Simulation summary

With r²SCAN, we obtain for SrPdP in P2₁3, no. 198 a net magnetic moment μ of 0.00 μ_B/atom. Calculations on Na₆As in R3̄m, no. 166 with PBEsol yield a theoretical band gap E_g of 0.00 eV. Calculations on Th₃PbSb₂ in P3̄m1, no. 164 with isotropic Eliashberg theory in PBEsol yield an isotropic Migdal–Eliashberg critical temperature of 0.0 K. Calculations on ThIr₃ in R3̄m, no. 166 with r2SCAN+rVV10 yield a net magnetic moment μ of 0.00 μ_B/atom. Calculations on Hg₂HfF₆ in R3m, no. 160 with r²SCAN yield a formation energy from the elements of -2.73 eV atom⁻¹. Calculations on CuC₄N₃ in P1, no. 1 with r2SCAN, of the electrons alone yield a birefringence δ of 0.781 and a refraction index of 1.996. Calculations on CaZnBeN₂ in P3m1, no. 156 with DD-RSH-CAM with spin-orbit coupling yield a theoretical minimum direct energy gap less the fundamental gap with the dielectric-dependent range-separated hybrid DD-RSH-CAM of 0.00 eV. With G0W0 with spin-orbit coupling, we obtain for NaSb3O4I2 in Amm2 a theoretical band gap E_g of 2.39 eV. Calculations on NaSc(SO₄)₂ in P3, no. 143 with r²SCAN yield an electronic contribution to the dielectric constant of 2.40. Calculations on Zn₂(SeO₃)Cl₂ in Pccn, no. 56 with r2SCAN, of the electrons alone, at long wavelengths yield a refraction index of 1.779 and a birefringence δ of 0.022. In the lab, it shows a refractive index of 1.709 (sophiite, at 589 nm, least principal value). With PBEsol, we obtain for LuAu₂In in Fm3̄m, no. 225 a minimum eigenvalue of the electron-phonon resistivity tensor ρ_e-ph at 300 K of 16.69 μΩ-cm, a maximum-to-minimum directional resistivity ratio of 1.00, a phonon-limited electrical resistivity at 77 K from the Ziman formula of 3.83 μΩ-cm, a phonon-limited (1/ρ)(dρ/dT) at T = 300 K of 0.34 % per K, a Drude relaxation time at 300 K of 6.5 fs and a PBEsol plasma energy of 6.69 eV. With r²SCAN, we obtain for TiCuGa in P6̄m2, no. 187 a net magnetic moment μ of 0.00 μ_B/atom.